Simulation summary

According to r²SCAN, Cs₃PO₂S₂ [Imm2] (remark: doubtful) has a hole mass (harmonic mean over directions) of 1.695 m_e.

According to r²SCAN, BeZn₄S₃Se₂ [R3m] has a hole mass (harmonic mean over directions) of 0.416 m_e.

According to r²SCAN, CB₄Cl₆O [R3m] ([0001], [11-20] shear strain component = +3%) (remark: doubtful) has a hole mass (harmonic mean over directions) of 4.335 m_e.

At the r2SCAN+D3(BJ)-ATM level, C₁₄H₁₆Cl₂N₂O₆ [P-1] (at a pressure of 4 GPa) (remark: doubtful) shows a hole mass (harmonic mean over directions) of 3.650 m_e.

At the GGA-PBEsol level, Cu2CoAlO4 [P-3m1] shows a hole mass (harmonic mean over directions) of 3.617 m_e.

At the mTASK level, W₂MoSe₆ [P-6m2] shows a hole mass (harmonic mean over directions) of 0.881 m_e.

According to HSE06, MgLa₂SiO₆ [R-3] ((0001)-plane biaxial strain: -3.6%) (remark: doubtful) has a hole mass (harmonic mean over directions) of 1.743 m_e.

According to r²SCAN, CuGaSnSe4 [I-4] has a hole mass (harmonic mean over directions) of 0.406 m_e.

According to rev-vdW-DF2, C₂₀H₈N₂S₄ [P2₁] (at a pressure of 4.5 GPa) has a hole mass (harmonic mean over directions) of 1.354 m_e.

At the r2SCAN+rVV10 level, HfZrSiO6 [I4mm] (on the lattice of HfZrTiO6) (remark: doubtful) shows a hole mass (harmonic mean over directions) of 1.050 m_e.

According to r²SCAN, magnesium acetylide (MgC₂) [P4₂/mnm] ((110) plane strained biaxially by +1.5%, remaining dimensions unchanged) has a hole mass (harmonic mean over directions) of 1.493 m_e, an energy relative to the unstrained cell of 3.476 meV/atom and a mean in-plane stress, positive in tension of 2.911 GPa.

According to r²SCAN, Cd₂Be₄Se₃Te₃ [P3m1] has a hole mass (harmonic mean over directions) of 0.404 m_e.

At the GGA-PBEsol level, Au2CdGeS3Se [Cm] (remark: doubtful: the gap is so narrow that the bands may be inverted) shows a hole mass (harmonic mean over directions) of 0.431 m_e.

At the LDA level, Zn2Sc3AlO8 [R-3m] shows a hole mass (harmonic mean over directions) of 0.972 m_e.

At the r2SCAN+D3(BJ) level, C₈H₉NOS [P-1] (at a pressure of 1.5 GPa) shows a hole mass (harmonic mean over directions) of 2.366 m_e.

At the r2SCAN+D3(BJ) level, HP1-SiS2 [P21/c] (-3.6% uniaxial strain along [001]) (remark: doubtful) shows a hole mass (harmonic mean over directions) of 1.338 m_e.

At the r2SCAN+D3(BJ) level, W₂ZrS₅Te [Cm] shows a hole mass (harmonic mean over directions) of 1.679 m_e.

According to vdW-DF, LiScHf2O6 [R3] (remark: doubtful) has a hole mass (harmonic mean over directions) of 3.220 m_e.

According to r2SCAN+D3(BJ), Hf₂TiS₅Se [P3m1] (remark: doubtful: the gap is so narrow that the bands may be inverted) has a hole mass (harmonic mean over directions) of 0.315 m_e.

According to TASK, Mg₂Cd₈S₆TeSe₃ [Pm] (at a pressure of 4 GPa) has a hole mass (harmonic mean over directions) of 0.621 m_e.

At the GGA-PBEsol level, Co4As4Te3Se [R3] (on the lattice of Ir4As4Te3Se) (remark: doubtful: the gap is so narrow that the bands may be inverted) shows a hole mass (harmonic mean over directions) of 0.406 m_e.

According to GGA-PBEsol, BaAl2B2O7 [Cmcm] has a hole mass (harmonic mean over directions) of 2.194 m_e.

According to AK13, MgPb₃S₄ [C2/m] ((001)-plane biaxial strain: -1%) has a hole mass (harmonic mean over directions) of 0.308 m_e.

According to TASK, TlAlF6 [R-3] (remark: doubtful) has a hole mass (harmonic mean over directions) of 2.785 m_e.